First-principles data

- (11-20) FeCo2Ni2 surface [R3m], 4.9 Å thick layer: DFT (PBEsol) specific surface energy 2.76 J/m2
- Mg5Rh6Cu [C2/m], Fe atom occupying a Rh lattice site (Fe_Rh) (next to 2 Cu, 6 Mg and 6 Rh), substituted fraction x = 1/12: DFT (PBEsol) electronic DOS in a window of about ±0.4 eV centered on the Fermi energy 0.791 states/eV per atom, spin polarization near the Fermi level -11.32 %, total spin moment m_s of the cell 3.888 μ_B, maximum spin magnetic moment on a single atom 2.990 μ_B
- Mg3Sc4Cu [P4/mmm], neutral Mg-on-Sc antisite defect (Mg_Sc) (13-fold site), 32-atom supercell, referenced to the pure elements: hybrid DFT (HSE06) (remark: doubtful: it includes the strain energy of another functional's geometry) formation energy 0.23 eV
- P2WO8 [P-3m1], 2D form, 2-layer: optB86b-vdW electron affinity (EA) 8.14 eV
- Li2HgBr4 [P-42m], In atom occupying a Hg lattice site (In_Hg), substituted fraction x = 1/4: hybrid DFT (HSE06) (remark: doubtful: it includes the strain energy of another functional's geometry) substitutional energy -0.12 eV
- (010) Zr2Ta3Si4 surface [P21/c], 13.6 Å thick layer: r2SCAN+SOC (remark: doubtful: it includes the strain energy of another functional's geometry) specific surface energy 2.63 J/m2
- SrBi2O4 [C2/m], Ca atom occupying a Sr lattice site (Ca_Sr), substituted fraction x = 1/4: vdW-DF2 (remark: doubtful: it includes the strain energy of another functional's geometry) substitutional energy 0.21 eV
- Rb3TiCl6 [R-3]: r2SCAN+D3(BJ)-ATM magnetic moment 0.10 μB/atom
- HfNiP [Pnma], neutral Ni vacancy (V_Ni), 24-atom supercell, referenced to the pure elements: mBEEF (remark: doubtful: it includes the strain energy of another functional's geometry) formation energy 1.00 eV
- CrFe2Pt9 [P4/mmm], neutral Cr-on-Pt antisite defect (Cr_Pt) (site 2 of 4), cell size N_atoms = 48: DFT (PBEsol) (remark: not the ground state) electronic DOS in a window of about ±0.4 eV centered on the Fermi energy 1.141 states/eV per atom, spin polarization near the Fermi level -2.12 %, total spin moment m_s of the cell 46.55 μ_B, maximum spin magnetic moment on a single atom 3.309 μ_B
- (110) WRuGe2 surface [Fm-3m], 8.6 Å thick layer: DFT (PBEsol) WF 4.65 eV
- (110) Cs4TlCl5 surface [I4], 22.7 Å thick layer: DFT (r2SCAN) ionisation energy 5.16 eV